{"formula": "monoclinic Mo6MnTe6", "sg": "C2/m, no. 12", "case": "neutral interstitial oxygen (O_{i}), pure-element reservoirs, 26-atom supercell", "xc": "PBEsol", "remark": "not the ground state; doubtful: it includes the strain energy of another functional's geometry", "defect formation energy [eV]": -0.3}
{"formula": "Ag2InNiF8", "sg": "P2/m", "case": "neutral In-on-Ag antisite, 24-atom cell, from the pure elements", "xc": "r²SCAN+rVV10", "remark": "doubtful: it includes the strain energy of another functional's geometry", "defect formation energy [eV]": -4.6}
{"formula": "monoclinic MgGaAlO4", "sg": "C2/m, no. 12", "case": "neutral oxygen vacancy defect (Vac_{O}) (next to 1 Al, 1 Ga and 2 Mg), pure-element reservoirs, 42-atom supercell", "xc": "r2SCAN", "defect formation energy [eV]": 6.1}
{"formula": "trigonal CoPdAu2In", "sg": "P3m1, no. 156", "case": "neutral cobalt-on-gold antisite (Co_{Au}) (8-fold site), pure-element reservoirs, 30-atom supercell", "xc": "PBEsol", "defect formation energy [eV]": 1.3}
{"formula": "orthorhombic In2Ga4AlSb7", "sg": "Imm2, no. 44", "case": "neutral aluminum-on-indium antisite (Al_{In}), pure-element reservoirs, 28-atom supercell", "xc": "r2SCAN", "defect formation energy [eV]": -0.1}
{"formula": "cubic LaYZnAl", "sg": "F-43m, no. 216", "case": "neutral aluminum-on-yttrium antisite (Al_{Y}), pure-element reservoirs, 32-atom supercell", "xc": "HSE06", "remark": "doubtful: it includes the strain energy of another functional's geometry", "defect formation energy [eV]": 0.9}
{"formula": "monoclinic Ni7Sn8", "sg": "P2/m, no. 10", "case": "neutral tin vacancy defect (Vac_{Sn}) (next to 5 Ni and 1 Sn), 30-atom cell, Ni-rich growth conditions", "xc": "r2SCAN", "defect formation energy [eV]": 1.5}
{"formula": "trigonal AuAg8In3", "sg": "P3m1, no. 156", "case": "neutral indium-on-gold antisite (In_{Au}), pure-element reservoirs, 48-atom supercell", "xc": "r²SCAN+D3(BJ)", "defect formation energy [eV]": -0.3}
{"formula": "triclinic LaRhAl11", "sg": "P-1, no. 2", "case": "neutral lanthanum-on-aluminum antisite (La_{Al}) (next to 12 Al, 1 La and 1 Rh), pure-element reservoirs, 26-atom supercell", "xc": "r²SCAN-L", "remark": "doubtful: it includes the strain energy of another functional's geometry", "defect formation energy [eV]": 0.4}
{"formula": "cubic Ti6InBi", "sg": "Pm-3, no. 200", "case": "neutral bismuth vacancy defect (Vac_{Bi}), pure-element reservoirs, 32-atom supercell", "xc": "PET-OMat-S (machine-learned potential)", "defect formation energy [eV]": 2.9}
{"formula": "rhombohedral In4P3Sb", "sg": "R3m, no. 160", "case": "neutral antimony vacancy defect (Vac_{Sb}), pure-element reservoirs, 32-atom supercell", "xc": "mBEEF", "remark": "doubtful: it includes the strain energy of another functional's geometry", "defect formation energy [eV]": 1.7}
{"formula": "cubic Sc6ZrS8", "sg": "Fm-3m, no. 225", "case": "neutral interstitial nitrogen (N_{i}), pure-element reservoirs, 30-atom supercell", "xc": "PBEsol", "defect formation energy [eV]": 1.3}
{"formula": "rhombohedral CuAlF6", "sg": "R-3, no. 148", "case": "neutral copper vacancy defect (Vac_{Cu}), pure-element reservoirs, 32-atom supercell", "xc": "r²SCAN+D3(BJ)", "remark": "doubtful: it includes the strain energy of another functional's geometry", "defect formation energy [eV]": 10.3}
{"formula": "tetragonal AgInGeO4", "sg": "I-4, no. 82", "case": "neutral silver-on-germanium antisite (Ag_{Ge}), pure-element reservoirs, 28-atom supercell", "xc": "r2SCAN", "defect formation energy [eV]": 7.4}
{"formula": "orthorhombic Sc6Ag5Cu", "sg": "Immm, no. 71", "case": "neutral silver vacancy defect (Vac_{Ag}) (next to 6 Ag and 8 Sc), pure-element reservoirs, 24-atom supercell", "xc": "vdW-DF", "remark": "doubtful: it includes the strain energy of another functional's geometry", "defect formation energy [eV]": 1.4}
{"formula": "trigonal Fe2Co3Pt", "sg": "P-3m1, no. 164", "case": "neutral cobalt vacancy defect (Vac_{Co}) (14-fold site), pure-element reservoirs, 36-atom supercell", "xc": "PBEsol", "defect formation energy [eV]": 1.9}